## aqueous oxidation of the Ge-Ge bond of Ge(OGeH3)3-GeH3 (a cluster model of germanium under its native oxide) by HO2⁻, multistep oxidation in 1 M etchant with 3 extra explicit solvent waters
ωB97M-V/C-PCM//B3LYP-D4 results
remark: this method missed its lab check; probably too high, as this functional overestimates saddles with a long O-O bond; ωB97M-V's barriers for Ge and SiGe are far above those from measured etch rates
Gibbs energy barrier at 25 °C (largest rise from the reactants or any minimum reached first): 71.8 kJ/mol
log10 of the Eyring rate per bond in s⁻¹ (25 °C, 1 mol/L of etchant): 0.2

## Ir deposition on the (100) face of Ir via thermal ALD half-cycles of Ir(acac)3 and HCOOH, doses: 10 Pa for 2 s then 100 Pa for 10 s, with 5 s purges, acac: acetylacetonate
a mean-field microkinetic model on r2SCAN+rVV10//rev-vdW-DF2 (worse than guessing on published processes) results
remark: this model missed its lab check; the model has no sink for the precursor's carbon, so any that stays limits growth; saturation is unsure, as dense layers rebuild the surface; self-limited growth, with solid C favoured
net Ir growth per cycle (400 °C): 0.22 atoms/nm²

## ScAl (Pm-3m), Ni on Sc's site
optB86b-vdW on r2SCAN geometries results
remark: not checked against measurements; may not be converged with the cell's size
solution energy (against bulk Ni and bulk Sc): 0.34 eV

## Mo (Im-3m), Cu-Cl pair (Cu on Mo's site and Cl on Mo's site), 108-site supercell, 2.40 Å apart, on lattice sites 2.73 Å apart, sharing no host neighbours
PBEsol on rescaled r2SCAN geometries results
remark: the same calculation in r2SCAN missed its lab check on indium's pairs in Cu and Ag
binding energy (positive if they attract): 0.103 eV

## wurtzite CdS (P63mc), Ir on Cd's site, with the pure elements as reservoirs
r2SCAN+rVV10 with HSE06 band edges results
remark: not checked against measurements
formation energy with Fermi level in mid gap: 3.53 eV
most stable charge with Fermi level in mid gap: 0.00 e

## second intermediate in the aqueous cleavage of the Ge-Ge bond of Ge(OH)F2-GeH3 (a cluster model of germanium) by water, 3 further explicit waters, in pure water, associative path; at this point: with the bond broken and a new group on the center
B3LYP-D4/C-PCM results
Ge-Ge distance (bond to the leaving group): 4.191 Å

## surface dissociation step CNH* + * → CN* + H* on Al/Ru-terminated RuAl(110)
rev-vdW-DF2 results
remark: this method missed its lab check
activation barrier from the adsorbed reactant: 0.61 eV

## Al7BN8 (Cm), point defect W_B, ordered alloy, at the chemical-potential limit that minimizes the defect formation energy, μ_W = 0 eV and μ_B = -1.72 eV referenced to the elements
r2SCAN with HSE06 band edges results
remark: the host itself is unstable; the chemical potentials are unsure; an unsure finite-size correction; not checked against measurements
formation energy with Fermi level at valence band top (charge +3): -5.76 eV
formation energy with Fermi level at valence band top (charge -4): 21.99 eV

## reaction I2* → 2 I* on Si-terminated MnP-type RhSi(011) (axes b < a < c) precovered with 17.7 F per nm², simulation cell of 1.58 nm² in the surface plane
rev-vdW-DF2 results
remark: this method missed its lab check on clean surfaces' barriers; the surface itself rearranges; the layer rearranges into a lower form than its reference; may include a further rebuilding of the surface; only an estimate, as no saddle converged
energy of the transition state relative to the gas-phase reactant: 2.85 eV

## bare zinc-blende ZnS(110), Hf atom (bonded to 4 Cl, and to 2 S and Zn of the surface) of intact adsorbed HfCl4, surface concentration Γ = 0.82 nm⁻²
HSE06 ΔSCF on r2SCAN+rVV10 geometries results
remark: not checked against measurements; less sure, as electrons probably drifted into a level that the hole pulls down; less sure for a transition metal in a compound
core-level Hf 4f7/2 binding-energy shift (relative to Hf bonded to 4 Cl in gaseous HfCl4): -1.47 eV

## hafnia (HfO2) (Pca21), point defect K_i
r²SCAN results
remark: this charge state isn't settled
distance from the K atom to its nearest neighbour, O (charge -5): 2.22 Å

## coherent epitaxial Si0.5Ge0.5 film on Si(001), Si atom (bonded to 4 Si at 2.34 to 2.36 Å; 3.9 Å from the defect's centre; 3.4 Å into the Si from the interface) at a Si vacancy (charge 0; 3.4 Å into the Si from the interface) in a stack
HSE results
remark: one small model of the interface
intrinsic-atomic-orbital (IAO) charge of Si (ground state): 0.00 e

## rutile stannic oxide (P42/mnm), In_Sn-In_Sn associate, charge 0, spin 1, about Cs symmetry, nucleus: O with 2 Sn at 2.16 to 2.18 Å and 1 In at 2.30 Å, 3.33 Å from the atom with the most spin
HSE results
isotropic ¹⁷O hyperfine coupling a: -25.4 MHz
axial ¹⁷O hyperfine coupling b (A∥ = a + 2b): -65.6 MHz
quadrupole coupling eQVzz/h of ¹⁷O: -13.6 MHz
field-gradient asymmetry η: 0.26
net spin on the atom (in its Voronoi cell): 0.897 electrons
net s spin on the atom (in its PAW sphere): 0.013 electrons

## wurtzite Al0.75Sc0.25N with Ti on 8.33% of the cation sites and C on 8.33% of the anion sites, stress-free, one quasi-random Al32Sc12Ti4C4N44 cell, lowest unconstrained path found for polarization reversal in 48 formula units
HSE06 on r2SCAN+rVV10 geometries results
remark: not checked against measurements
switching barrier: 64.1 meV per formula unit

## HfS2 (P-3m1) with Cl replacing 5.56% of the S atoms, i.e. 1.7×10²¹ Cl atoms per cm³, neutral dopants periodically arranged in the layered bulk, cell fixed to the undoped r2SCAN+rVV10 one, spin-orbit interaction omitted
LAK on r2SCAN+rVV10 geometries results
remark: the same calculation in HSE06 missed its lab check
optical effective mass along c (undoped host with as many electrons in rigid bands): 8.10 m_e
optical effective mass perpendicular to c (undoped host with as many electrons in rigid bands): 0.517 m_e

## In-Zn-O in the amorphous phase (In:Zn at. ratio 5:1), In atom (bonded to 6 O; 2.67 Å from the defect) at interstitial H (charge +1; as a hydroxyl; nearest metals In at 2.6 Å, In at 2.7 Å, In at 2.8 Å, In at 2.9 Å and In at 3.1 Å)
r²SCAN results
remark: such values missed their lab check, which had only other elements; a learned potential made the glass
quadrupole coupling C_Q of ¹¹⁵In: -83 MHz
field-gradient asymmetry η: 0.53

## wurtzite GaN co-doped with Be (16.7% of cation sites) and Hf (16.7% of cation sites), cell relaxed to zero stress, single Ga32Be8Hf8N48 SQS, lowest-energy polarization inversion path found with no imposed uniformity, 48 f.u.
HSE06 on r2SCAN+rVV10 geometries results
calculated band gap (at the transition state): 3.1 eV

## an extra In atom in amorphous HfO2, charge +1, Fermi level at mid-gap, mean over cells' lowest sites
PBEsol on r2SCAN geometries results
remark: not checked against measurements; a learned potential made the glass
solution energy (against bulk In): 0.92 eV
solution energy (against a free In atom): -1.81 eV

## bixbyite indium(III) oxide (Ia-3), F_O-V_In associate, In site in a shell of 6 O, mean radius 2.19 Å, charge states -1 and -2 with net moments of 1 μB and 0 μB respectively
HISS + one-dimensional multiphonon theory with HSE06 coupling results
remark: one charge is never the lowest (negative U); other routes probably dominate; such values missed their lab check badly, and real capture can be far faster
direct multiphonon capture cross-section at 300 K (electron capture at charge -1): 1.3e-18 cm²

## anatase-phase TiO2 in which 3 V and 1 Li replace Ti atoms in a cell of 16 formula units, lowest-energy configuration found, relaxed to zero stress, space group P1, parent anatase axes with a ≤ b, single domain at 0 K and constant strain
GGA-PBEsol results
remark: the same calculation in r2SCAN+rVV10 missed its lab check; the cell is polar, so this may be a frozen ferroelectric's response
permittivity between fields of ±1 MV/cm (along b): 67.1
polarization induced by 1 MV/cm (along b, in the stiffer sense): 5.78 μC/cm²
energy density stored at 1 MV/cm (along b, in the stiffer sense): 2.71 J/cm³
polarization induced by 1 MV/cm (along b, in the softer sense): 5.94 μC/cm²
energy density stored at 1 MV/cm (along b, in the softer sense): 2.71 J/cm³

## a shorted capacitor of wurtzite Zn0.67Mg0.33O (0001) between N-ended HfN(111) electrodes, 8 cation planes thick, ordered alloy with zigzag chains of the rarer cation, rock-salt HfN strained to fit the film, abrupt single-domain model, at the interface that the polarization points away from
r2SCAN+rVV10 results
remark: not checked against measurements; an electrode reconstructed
distance from the film's outermost cations to the electrode's first plane: 3.05 Å
buckling of the electrode's first plane: 0.06 Å
Bader charge of the nearer half of the electrode: 3.53 e/nm²
mean Bader charge of the film's outermost O: -1.39 e
greatest height of the film's O beyond its outermost cations: 0.57 Å

## CH3OH* → CH2OH* + H* on Ru(0001) already carrying 11.8 × 10¹⁴ O adatoms/cm², simulation cell of 1.02 nm² in the surface plane
optB88-vdW//rev-vdW-DF2 results
remark: not checked against measurements
reaction energy (each species adsorbed separately): 0.76 eV

## indium(III) phosphide (InP) (F-43m), Si substituting for P at the In core of a 30° Shockley partial, Burgers vector 1/6⟨112⟩, line along ⟨110⟩, glide plane (111), core structure: glide set, with its core atoms paired along the line, one defect per 16.7 Å of line
HSE06 on r2SCAN geometries results
remark: not checked against measurements; includes the potential of a charged line, which depends on the cell
transition level above the bulk valence band (+1/-1, at the core): 1.08 eV

## low-density amorphous InGaZnO4 (4.75 g/cm³), O atom (neighbours Ga at 1.85 Å (which has 4 O), In at 2.13 Å (6 O), In at 2.21 Å (4 O); 4.09 Å from the defect) at interstitial H (charge 0; as a hydroxyl; nearest metals Ga at 2.4 Å, Zn at 2.6 Å, In at 2.7 Å, Ga at 3.2 Å and Zn at 3.2 Å)
LAK on r2SCAN geometries results
remark: not checked against measurements; a learned potential made the glass; it may ionize in a larger cell
isotropic ¹⁷O hyperfine coupling: -52.9 MHz
principal ¹⁷O hyperfine value (smallest in size): -46.5 MHz
principal ¹⁷O hyperfine value (middle in size): -46.8 MHz
principal ¹⁷O hyperfine value (largest in size): -65.4 MHz

## Co(CH2CHCH2)(CO)3 adsorbed on silicon-terminated CoSi2(111) after deposition of 16.1 at./nm² of silicon, simulation cell of 1.49 nm² in the surface plane
rev-vdW-DF2 results
remark: this method missed its lab check on clean surfaces
adsorption energy (negative if bound): -0.97 eV

## 4H-silicon carbide, Ga_Si-S_C associate, 4H polytype, charge 0, spin 1/2, on the hexagonal site of C and the hexagonal site of Si, about C1 symmetry, nucleus: S with 3 Si at 2.16 to 2.19 Å and 1 Ga at 2.28 Å, part of the defect, 2.19 Å from the atom with the most spin
r2SCAN on HSE06 geometries results
remark: may not be the lowest state of this charge; the cell is far too small for this state; sensitive to the k-mesh; the isotropic part lacks core polarization
isotropic ³³S hyperfine coupling a: 59.2 MHz
axial ³³S hyperfine coupling b (A∥ = a + 2b): 1.64 MHz

## monoclinic ZrO2 (P21/c), Tc on Zr's site, charge 0, spin 3/2, about C1 symmetry, nucleus: O with 1 Tc at 1.97 Å and 2 Zr at 2.09 to 2.11 Å, 1.97 Å from the atom with the most spin
PBEsol on HSE06 geometries results
isotropic ¹⁷O hyperfine coupling a: -0.73 MHz
axial ¹⁷O hyperfine coupling b (A∥ = a + 2b): 2.76 MHz
quadrupole coupling eQVzz/h of ¹⁷O: -2.75 MHz
net spin on the atom (in its Voronoi cell): 0.091 electrons

## amorphous InGaZnO_x (In/Ga/Zn molar ratio 2/3/1), O atom (bonded to 1 In, 1 Ga and 1 Zn; 3.46 Å from the defect) at an O vacancy (charge 0; the missing O was bonded to 2 Ga and 1 Zn; nearest metals Ga at 1.5 Å, Zn at 1.8 Å, In at 2.5 Å, Ga at 3.0 Å and Zn at 3.2 Å)
LAK on r2SCAN geometries results
remark: such values missed their lab check; a learned potential made the glass; the sign means little, as η is near 1
quadrupole coupling C_Q of ¹⁷O: -2.98 MHz

## α-cristobalite SiO2(101) with 4.9 single silanols per nm², band of the O-H stretch of OH bonded to Si (one mode per cell) at the reacting site after the step Sn-O-H* + HfCl4 → Sn-O-HfCl3* + HCl (earlier: SnCl4 binds at O-H and loses Cl as HCl, then H2O replaces the grafted group's Cl with OH, releasing HCl (three times)), 1.6 nm² cell
rev-vdW-DF2 results
remark: such values missed their lab check in r2SCAN+rVV10; the product may have lower forms
harmonic wavenumber: 3674 cm-1

## alpha-aluminum oxide, Cl_O-Ga_Al associate, ground-state configuration in each charge state
DD-r2SCAN results
remark: not checked against measurements
relaxation volume (charge -1, Fermi level at the valence band top): 24.4 Å³
relaxation volume (charge -1, Fermi level at the conduction band bottom): 16.4 Å³
slope of the formation energy with tensile biaxial strain in the (001) plane (charge -1, Fermi level at the valence band top): -856 meV/%
slope of the formation energy with tensile strain under uniaxial stress along [100] (charge -1, Fermi level at the valence band top, minimum over orientations): -340 meV/%
slope of the formation energy with tensile strain under uniaxial stress along [100] (charge -1, Fermi level at the valence band top, maximum over orientations): -263 meV/%

## AlH2Cp adsorbed on Al-terminated D023-ZrAl3(110)
rev-vdW-DF2 results
remark: this method missed its lab check
formation energy (against AlH2Cp(g)): -2.47 eV
formation energy (against Al(s), CH4(g) and H2(g)): 4.11 eV

## Mn_1 on monolayer MoTe2
r2SCAN+rVV10 results
remark: this method missed its lab check on barriers
hopping diffusion barrier in the easiest direction: 0.247 eV